* amorphous InGaZnO_x (In/Ga/Zn molar ratio 10/1/1), O atom (bonded to 3 In and 1 Zn; 2.93 Å from the defect) at an O vacancy (charge 0; the missing O was bonded to 4 In; nearest metals In at 1.4 Å, In at 2.1 Å, In at 2.2 Å, In at 2.5 Å and In at 3.8 Å): r2SCAN meta-GGA (remark: such values missed their lab check; a learned potential made the glass; it may ionize in a larger cell) ¹⁷O quadrupolar coupling constant C_Q 2.28 MHz, EFG asymmetry parameter η 0.40
* amorphous ternary oxide containing indium and gallium in a mole ratio of 3 to 1, O atom (bonded to 3 In and 1 Ga at 1.93 to 2.46 Å), defect-free, quenched sample 6: LAK on r²SCAN geometries (remark: such values missed their lab check; a learned potential made the glass; the sign means little, as η is near 1) ¹⁷O quadrupolar coupling constant C_Q -2.88 MHz
* amorphous In2O3, O atom (bonded to 4 In; 3.92 Å from the defect) at an O vacancy with one H 2.1 Å away (charge -1; as H on metal; the missing O was bonded to 3 In; the metals nearest to the vacant site are In at 1.6 Å, In at 1.8 Å, In at 2.1 Å, In at 3.6 Å and In at 3.8 Å): HSE06 on r²SCAN geometries (remark: such values missed their lab check; a learned potential made the glass; it may ionize in a larger cell; metals trap two of the electrons, and in HSE06 such forms are almost never as stable as charge +1) ¹⁷O quadrupolar coupling constant C_Q -2.27 MHz
* amorphous ternary oxide containing gallium and zinc in a mole ratio of 2 to 1, O atom (bonded to 2 Ga and 2 Zn; 3.98 Å from the defect) at an O vacancy (charge +2; the missing O was bonded to 2 Ga and 1 Zn; nearest metals Ga at 2.1 Å, Zn at 2.1 Å, Ga at 2.5 Å, Zn at 2.8 Å and Ga at 3.1 Å): LAK on r²SCAN geometries (remark: such values missed their lab check; a learned potential made the glass; includes a lasting rearrangement of the glass) ¹⁷O quadrupolar coupling constant C_Q 2.06 MHz
* amorphous ternary oxide containing gallium and zinc in a mole ratio of 1 to 2, O atom (bonded to 1 Ga and 3 Zn; 3.90 Å from the defect) at an O vacancy holding one H (charge -1; as H on metal; the missing O was bonded to 1 Ga and 3 Zn; nearest metals Zn at 1.7 Å, Ga at 1.9 Å, Zn at 1.9 Å, Zn at 2.0 Å and Zn at 3.5 Å): HSE06 on r²SCAN geometries (remark: such values missed their lab check; a learned potential made the glass; it may ionize in a larger cell; metals trap two of the electrons, and in HSE06 such forms are almost never as stable as charge +1) ¹⁷O quadrupolar coupling constant C_Q 2.97 MHz
* amorphous In-Ga oxide (In:Ga = 1:2), O atom (bonded to 2 In and 1 Ga; 2.96 Å from the defect) at an O vacancy (charge +2; the missing O was bonded to 1 In and 2 Ga; nearest metals In at 2.4 Å, Ga at 2.5 Å, Ga at 2.6 Å, Ga at 2.8 Å and Ga at 3.2 Å): r2SCAN meta-GGA (remark: such values missed their lab check; a learned potential made the glass; includes a lasting rearrangement of the glass) ¹⁷O quadrupolar coupling constant C_Q 6.03 MHz, EFG asymmetry parameter η 0.30
* amorphous ternary oxide containing gallium and zinc in a mole ratio of 1 to 5, O atom (bonded to 4 Zn at 1.95 to 2.09 Å), defect-free, quenched sample 3: LAK on r²SCAN geometries (remark: such values missed their lab check; a learned potential made the glass) ¹⁷O quadrupolar coupling constant C_Q 2.81 MHz
* amorphous In-Zn oxide (In:Zn = 2:1), O atom (bonded to 2 In and 2 Zn; 3.50 Å from the defect) at an O vacancy (charge 0; the missing O was bonded to 1 In and 3 Zn; nearest metals Zn at 1.9 Å, In at 2.2 Å, Zn at 2.3 Å, Zn at 2.3 Å and In at 3.3 Å): r2SCAN meta-GGA (remark: such values missed their lab check; a learned potential made the glass; includes a lasting rearrangement of the glass) ¹⁷O quadrupolar coupling constant C_Q 2.18 MHz, EFG asymmetry parameter η 0.55
* amorphous ternary oxide containing gallium and zinc in a mole ratio of 1 to 1, O atom (bonded to 1 Ga and 2 Zn; 3.85 Å from the defect) at an O vacancy (charge 0; the missing O was bonded to 2 Ga and 1 Zn; nearest metals Ga at 1.4 Å, Zn at 1.9 Å, Ga at 2.0 Å, Ga at 3.3 Å and Ga at 3.4 Å): r2SCAN meta-GGA (remark: such values missed their lab check; a learned potential made the glass) ¹⁷O quadrupolar coupling constant C_Q 4.98 MHz, EFG asymmetry parameter η 0.36
* amorphous InGaZnO4 (cooled at 3 K/ps), O atom (bonded to 1 In, 1 Ga and 2 Zn; 2.45 Å from the defect) at interstitial H (charge +1; as a hydroxyl; nearest metals In at 2.6 Å, In at 2.6 Å, In at 2.6 Å, Zn at 2.7 Å and Zn at 3.0 Å): LAK on r²SCAN geometries (remark: such values missed their lab check; a learned potential made the glass) ¹⁷O quadrupolar coupling constant C_Q 4.29 MHz
* amorphous In-Ga-Zn oxide (In:Ga:Zn = 1:3:2), O atom (bonded to 1 In and 2 Zn; 3.25 Å from the defect) at interstitial H (charge -1; as H on metal; nearest metals Ga at 1.8 Å, In at 2.1 Å, Ga at 2.5 Å, Zn at 2.6 Å and Ga at 2.6 Å): HSE06 on r²SCAN geometries (remark: such values missed their lab check; a learned potential made the glass; usually not the lowest form at this charge) ¹⁷O quadrupolar coupling constant C_Q 4.89 MHz
* amorphous InGaZnO_x (In/Ga/Zn molar ratio 1/2/1), O atom (bonded to 1 In, 1 Ga and 1 Zn at 1.84 to 2.07 Å), defect-free, quenched sample 6: r²SCAN with semicore states (remark: such values missed their lab check; a learned potential made the glass) ¹⁷O quadrupolar coupling constant C_Q 4.84 MHz
* amorphous InGaZnO_x (In/Ga/Zn molar ratio 1/4/1), O atom (bonded to 2 Ga and 1 Zn at 1.85 to 1.99 Å), defect-free, quenched sample 3: r²SCAN with semicore states (remark: such values missed their lab check; a learned potential made the glass) ¹⁷O quadrupolar coupling constant C_Q 5.66 MHz
* amorphous InGaZnO_x (In/Ga/Zn molar ratio 2/1/3), O atom (bonded to 2 In and 1 Zn; 2.82 Å from the defect) at interstitial H (charge -1; as a hydroxyl; nearest metals Zn at 2.1 Å, Zn at 2.3 Å, Zn at 2.4 Å, In at 2.5 Å and In at 2.7 Å): r2SCAN meta-GGA (remark: such values missed their lab check; a learned potential made the glass; the structure isn't a minimum in HSE06; metals trap two of the electrons, and in HSE06 such forms are almost never as stable as charge +1; includes a lasting rearrangement of the glass) ¹⁷O quadrupolar coupling constant C_Q 3.37 MHz, EFG asymmetry parameter η 0.79
* amorphous ternary oxide containing indium and gallium in a mole ratio of 2 to 1, O atom (bonded to 2 In and 1 Ga; 3.02 Å from the defect) at an O vacancy holding one H (charge -1; as H on metal; the missing O was bonded to 2 In and 1 Ga; nearest metals In at 1.9 Å, In at 2.0 Å, Ga at 2.8 Å, In at 3.4 Å and In at 3.4 Å): r2SCAN meta-GGA (remark: such values missed their lab check; a learned potential made the glass; it may ionize in a larger cell; metals trap two of the electrons, and in HSE06 such forms are almost never as stable as charge +1; includes a lasting rearrangement of the glass) ¹⁷O quadrupolar coupling constant C_Q 3.28 MHz, EFG asymmetry parameter η 0.85
* amorphous InGaZnO_x (In/Ga/Zn molar ratio 1/1/2), O atom (bonded to 1 In, 1 Ga and 1 Zn; 2.98 Å from the defect) at an O vacancy with one H 2.1 Å away (charge -1; as H on metal; the missing O was bonded to 1 Ga and 3 Zn; the metals nearest to the vacant site are Ga at 1.5 Å, Zn at 1.7 Å, Zn at 1.8 Å, Zn at 2.0 Å and Zn at 3.3 Å): HSE06 on r²SCAN geometries (remark: such values missed their lab check; a learned potential made the glass; it may ionize in a larger cell; metals trap two of the electrons, and in HSE06 such forms are almost never as stable as charge +1) ¹⁷O quadrupolar coupling constant C_Q 4.66 MHz
* amorphous ternary oxide containing indium and gallium in a mole ratio of 1 to 5, O atom (bonded to 1 In and 2 Ga; 2.65 Å from the defect) (the lower in coupling of 2 such) at interstitial H (charge -1; as H on metal; nearest metals Ga at 1.6 Å, In at 2.0 Å, In at 3.3 Å, Ga at 3.4 Å and Ga at 3.5 Å): HSE06 on r²SCAN geometries (remark: such values missed their lab check; a learned potential made the glass; usually not the lowest form at this charge; the sign means little, as η is near 1) ¹⁷O quadrupolar coupling constant C_Q -4.35 MHz
* amorphous InGaZnO_x (In/Ga/Zn molar ratio 3/1/1), O atom (bonded to 2 In and 1 Zn; 3.80 Å from the defect) at an O vacancy (charge 0; the missing O was bonded to 3 In and 1 Zn; nearest metals In at 1.8 Å, In at 2.1 Å, Zn at 2.4 Å, In at 2.4 Å and Ga at 2.9 Å): LAK on r²SCAN geometries (remark: such values missed their lab check; a learned potential made the glass) ¹⁷O quadrupolar coupling constant C_Q 4.87 MHz
* amorphous ternary oxide containing indium and zinc in a mole ratio of 1 to 5, O atom (bonded to 4 Zn; 3.35 Å from the defect) at an O vacancy (charge +2; the missing O was bonded to 1 In and 3 Zn; nearest metals Zn at 2.4 Å, Zn at 2.5 Å, Zn at 2.7 Å, Zn at 3.1 Å and In at 3.1 Å): LAK on r²SCAN geometries (remark: such values missed their lab check; a learned potential made the glass; includes a lasting rearrangement of the glass) ¹⁷O quadrupolar coupling constant C_Q 2.36 MHz
* amorphous InGaZnO_x (In/Ga/Zn molar ratio 5/1/6), O atom (bonded to 2 In and 2 Zn; to 1 In and 2 Zn without the defect; 3.12 Å from the defect) at an O vacancy with one H 2.7 Å away (charge -1; as H on metal; the missing O was bonded to 1 In, 1 Ga and 1 Zn; the metals nearest to the vacant site are Ga at 1.6 Å, Zn at 1.7 Å, In at 2.3 Å, Zn at 3.2 Å and Zn at 3.7 Å): r2SCAN meta-GGA (remark: such values missed their lab check; a learned potential made the glass; it may ionize in a larger cell; metals trap two of the electrons, and in HSE06 such forms are almost never as stable as charge +1) ¹⁷O quadrupolar coupling constant C_Q 2.93 MHz, EFG asymmetry parameter η 0.68
* amorphous InGaZnO_x (In/Ga/Zn molar ratio 3/2/1), O atom (bonded to 3 In and 1 Zn at 1.97 to 2.17 Å), defect-free, quenched sample 8: r²SCAN with semicore states (remark: such values missed their lab check; a learned potential made the glass; the sign means little, as η is near 1) ¹⁷O quadrupolar coupling constant C_Q 2.82 MHz
* amorphous In-Zn oxide (In:Zn = 1:1), O atom (bonded to 1 In and 2 Zn; 2.98 Å from the defect) at an O vacancy (charge +2; the missing O was bonded to 2 In and 2 Zn; nearest metals In at 2.4 Å, In at 2.7 Å, Zn at 2.7 Å, Zn at 2.7 Å and Zn at 2.7 Å): HSE06 on r²SCAN geometries (remark: such values missed their lab check; a learned potential made the glass) ¹⁷O quadrupolar coupling constant C_Q -4.17 MHz
* amorphous In-Ga-Zn oxide (In:Ga:Zn = 2:3:1), O atom (bonded to 1 In and 2 Ga; 2.96 Å from the defect) at an O vacancy with one H 2.1 Å away (charge -1; as H on metal; the missing O was bonded to 1 In and 2 Ga; the metals nearest to the vacant site are Ga at 1.6 Å, Ga at 1.6 Å, In at 2.3 Å, Ga at 3.5 Å and Ga at 3.8 Å): HSE06 on r²SCAN geometries (remark: such values missed their lab check; a learned potential made the glass; metals trap two of the electrons, and in HSE06 such forms are almost never as stable as charge +1; the sign means little, as η is near 1) ¹⁷O quadrupolar coupling constant C_Q 4.61 MHz
* amorphous ternary oxide containing indium and zinc in a mole ratio of 1 to 3, O atom (bonded to 2 In and 2 Zn; 2.65 Å from the defect) at an O vacancy (charge +2; the missing O was bonded to 3 In and 1 Zn; nearest metals In at 2.0 Å, Zn at 2.3 Å, In at 2.4 Å, In at 2.7 Å and In at 3.5 Å): HSE06 on r²SCAN geometries (remark: such values missed their lab check; a learned potential made the glass; includes a lasting rearrangement of the glass; the sign means little, as η is near 1) ¹⁷O quadrupolar coupling constant C_Q 3.05 MHz